Q: What does Stillinger-Weber (force field) give for orthorhombic Cd2 S2 Se3 Zn3 (space group Imm2) (remark: without LO-TO splitting)?
A: The highest Γ-point phonon frequency is 440 cm^-1.

Task: estimate the r2SCAN+D3(BJ)-ATM result for the (100) face of orthorhombic Ti1 V5 (space group Cmmm) (8.6 Å thick).
Answer: surface energy σ 2.73 J/m2

Q: What does r2SCAN+D3(BJ) give for Zr substituting for Mg in MgAl2O4 (space group Cmcm) (1 in 6)?
A: The net spin magnetization integrated over the cell is 0.000 Bohr magnetons and the maximum local spin moment is 0.043 Bohr magnetons.

Q: What does r2SCAN give for the (110) face of cubic Ba1 Cs1 H6 Ir1 (space group F$\bar{4}$3m) (5.8 Å thick)?
A: The ionization potential is 4.05 eV.

Q: What does PBEsol give for the (010) face of orthorhombic Co3 Si1 (space group Cmcm) (11.0 Å thick)?
A: The vacuum work function is 4.91 eV.

Task: estimate the vdW-DF-cx result for the (100) surface of In2TiO3 (space group Pnma) (6.0 Å film).
Answer: ionization potential 4.34 eV

Q: What does r2SCAN+D3(BJ) give for a neutral Cu vacancy defect (site 2 of 2) in orthorhombic Cu3 Si1 (space group Pmmn) (Si-rich environment, 32 atoms per supercell) (remark: doubtful: it includes the strain energy of another functional's geometry)?
A: The E$_{f}$ is 0.84 eV.

Q: What does SCAN+rVV10 give for a film with its surfaces parallel to the (001) planes of Bi2 Pd5 Sr1 (thickness t ≈ 12 Å (ordered-cell indices), Pb substitution at the outermost Bi sites)?
A: The density of states within about 0.2 eV of the Fermi energy is 0.789 states/eV per atom.

Task: estimate the SOGGA result for the (110) surface of Ti2NbPd (space group P4/mmm) (4.5 Å film).
Answer: density of states within about 0.2 eV of the Fermi energy 1.770 states/eV per atom

Q: What does r2SCAN-L give for a neutral Se vacancy defect in tetragonal Ag1 La1 O1 Se1 (space group P4/nmm) (periodic cell with 32 atoms)?
A: The calculated widest gap in the density of states around E$_{F}$ is 1.344 eV and the calculated E$_{gap}$ (HOMO-LUMO) is 1.344 eV.

Q: What does PET-MAD-S 1.6 (machine-learned potential) give for the (001) face of orthorhombic Ge4 Ir1 (space group Ccce) (11.4 Å thick)?
A: The surface energy σ is 1.15 J/m2.

Task: estimate the r2SCAN result for monoclinic Ag2 As1 Cs3 K1 Sb1 (space group Pm).
Answer: atomic volume 38.0 Å^3/atom

Q: What does optPBE-vdW give for B2 GdCu?
A: The net spin moment is 3.56 Bohr magnetons per atom.

Q: What does PBEsol give for monoclinic Cr1 Fe1 Mo2 Ta2 (space group C2/m)?
A: The calculated density is 12.31 g/cm3, the average nearest-neighbor distance is 2.618 angstrom, the unit-cell parameter a is 8.531 angstrom, the unit-cell edge length b is 5.042 angstrom, the lattice constant c is 5.036 angstrom and the cell angle beta (conventional cell) is 124.5 degrees.

Q: What does HSEsol give for the (010) surface of eta-AuSn4 (space group Ccce) (5.9 Å film) (remark: doubtful)?
A: The density of states within about 0.2 eV of the Fermi energy is 0.424 states/eV per atom.

Task: estimate the PBEsol result for substitutional Cl on the S site in tetragonal Al2 S1 Se2 (space group I4$_{1}$md) (sublattice concentration 1/6) (remark: doubtful).
Answer: net spin magnetization integrated over the cell 0.111 Bohr magnetons and maximum local spin moment 0.015 Bohr magnetons

Q: What does DSH give for monoclinic Ag2 Ge1 In2 O6 (space group C2/m)?
A: The calculated widest gap in the density of states around E$_{F}$ is 3.077 eV and the calculated E$_{gap}$ (HOMO-LUMO) is 3.077 eV.

Q: What does r2SCAN give for substitutional Pd on the Li site in ferroelectric LiNbO$_{3}$ (space group R3c) (sublattice concentration 1/14)?
A: The net spin magnetization integrated over the cell is 1 Bohr magnetons and the maximum local spin moment is 0.772 Bohr magnetons.

Task: estimate the r2SCAN result for tetragonal Ba5 Mg1 (space group P4/mmm).
Answer: ΔE$_{f}$ 0.01 eV/atom

Task: estimate the LDA result for Ga substituting for Si in YCuSi (space group P4/nmm) (1 in 8) (remark: doubtful: it includes the strain energy of another functional's geometry).
Answer: substitutional energy 0.47 eV

Q: What does SevenNet-l3i5+D3(BJ) (machine-learned potential) give for the (101) face of tetragonal Na1 O2 Tl1 (space group I4$_{1}$/amd) (8.5 Å thick)?
A: The surface energy σ is 0.78 J/m2.

Task: estimate the LDA result for orthorhombic C2 Ga1 V4 (space group Cmcm).
Answer: density of states within about 0.4 eV of the Fermi energy 0.653 states/eV per atom

Task: estimate the PBEsol result for Ga7P4AsSb2 (space group Cm) (remark: doubtful: it relaxed to a cell whose proportions differ from the given one's by over 8%).
Answer: calculated widest gap in the density of states around E$_{F}$ 0.354 eV and calculated E$_{gap}$ (HOMO-LUMO) 0.354 eV

Q: What does HSE12s+SOC give for a neutral As vacancy in Ti6AuAs2 (space group P31m) (27-atom cell)?
A: The density of states within about 0.4 eV of the Fermi energy is 0.708 states/eV per atom.